We ran LAK on r2SCAN geometries on an In atom (neighbours O at 2.04, 2.16, 2.39 and 2.51 Å; H at 1.73 Å; nearest metal In at 3.19 Å; 1.73 Å from the defect) at an O vacancy holding one H (charge -1; as H on metal; the missing O was bonded to 2 In and 1 Ga; nearest metals In at 2.0 Å, Ga at 2.2 Å, In at 2.3 Å, In at 3.4 Å and Ga at 3.6 Å) in amorphous In-Ga-Zn-O (In:Ga:Zn = 3:1:1) (remark: such values missed their lab check, which had only other elements; a learned potential made the glass; metals trap two of the electrons, and in HSE06 such forms are almost never as stable as charge +1) and found that its indium-115 quadrupolar coupling C_Q is 433 MHz and its EFG tensor asymmetry is 0.88.
When the cleavage of Al(C<sub>2</sub>H<sub>5</sub>)<sub>3</sub>Cl* into Al(C<sub>2</sub>H<sub>5</sub>)<sub>3</sub>* and Cl* on the Al/Cu-terminated (101) surface of θ-phase CuAl<sub>2</sub> is calculated with harmonic transition-state theory on RPBE//rev-vdW-DF2 (remark: only an estimate, as no saddle converged), the 200 °C forward rate constant, log10(k/s⁻¹) is 9.8, the 300 °C forward rate constant, log10(k/s⁻¹) is 10.3, the 400 °C forward rate constant, log10(k/s⁻¹) is 10.6 and the log10 of the reverse rate coefficient in s⁻¹ per surface site at 300 °C, for unit coverages of the reacting species is 9.2.
When the aqueous cleavage of the Zn-O bond of Zn(OH)(H2O)2-OIn(OH)2(H2O) (a cluster model of an oxide of In, Ga, Zn or Sn, such as IGZO or ITO) by acid hydrolysis with H3O⁺ (3 further explicit waters, etchant at 1 mol/L, hydrolysis) is calculated with ωB97M-V/SMD//B3LYP-D4 (remark: this method missed its lab check; the metal has fewer neighbors than in many solids, so may react far more easily than its film; the metal may hold too few waters; ωB97M-V's barriers on metals are below measured ones; forms with a further bridge, which can be much lower, were left out), the ΔE‡_elec(gas) contribution to ΔG‡ (25 °C) is 56.6 kJ/mol, the ΔΔG‡_solv (continuum model, 25 °C) is -27.7 kJ/mol, the zero-point component ΔE<sub>ZPE</sub> of the Gibbs activation energy at 25 °C is -3.9 kJ/mol, the finite-temperature enthalpy correction to the Gibbs free energy barrier (without ZPVE) at 25 °C is -2.6 kJ/mol and the entropic contribution (−TΔS‡) to the Gibbs free energy of activation at 25 °C is 5.5 kJ/mol.
When a short-circuited Ru(0001)/HfO<sub>2</sub>(111)/Ru(0001) capacitor with a polar Pca2_1 film (6 cation planes thick, hcp Ru strained to fit the film, abrupt single-domain model, polarization counted from cubic fluorite, with 1 O added for each outermost cation at its top interface, polarized away from the top interface) is calculated with LDA on r2SCAN+rVV10 geometries (remark: not checked against measurements), the top-interface n-type SBH change from its stoichiometric value is 0.75 eV.
We ran DFT (r2SCAN) on the substitutional-interstitial Mn-O pair (Mn on the Al site) in RuAl [Pm-3m] (CsCl type structure, 108-site supercell, 4.50 Å apart, sharing no host neighbours, O beside 2 Al and 3 Ru) and found that its nearest O–Al separation is 1.81 Å.
We ran ωB97M-V/C-PCM//B3LYP-D4 on breaking of the Si-O bond of Si(OH)<sub>2</sub>-O in ring Si(OH)<sub>2</sub>O(SiH<sub>2</sub>O)<sub>2</sub> (strained SiO<sub>2</sub> cluster) by water, with NH<sub>3</sub> assisting, in aqueous solution (3 further explicit waters, etchant at 1 mol/L, associative path) (remark: this method missed its lab check; the change with temperature is unreliable) and found that its log10 of the Eyring rate constant per bond (s⁻¹) at 80 °C and 1 M etchant is 2.8.
When an O atom (bonded to 2 Ga and 1 Zn; 3.44 Å from the defect) at an O vacancy (charge +2; the missing O was bonded to 2 Ga and 1 Zn; nearest metals Zn at 2.4 Å, Ga at 2.5 Å, Ga at 2.8 Å, Ga at 2.9 Å and Zn at 3.3 Å) in amorphous Ga-Zn-O with Ga:Zn = 2:1 is calculated with LAK on r2SCAN geometries (remark: such values missed their lab check; a learned potential made the glass), the C_Q (e²qQ/h) of ¹⁷O is -3.72 MHz.
We ran ωB97M-V/C-PCM//B3LYP-D4 on the aqueous cleavage of the Si-O bond of SiF3-OSiH3 (a cluster model of SiO2) by HF2⁻ (2 further explicit waters, etchant at 1 mol/L, associative path) (remark: this method missed its lab check; no saddle was found, so a constrained structure stands in for it) and found that its Gibbs free energy of the first transition state (Si-F bond formation) relative to the separated reactants at 25 °C is 30.7 kJ/mol.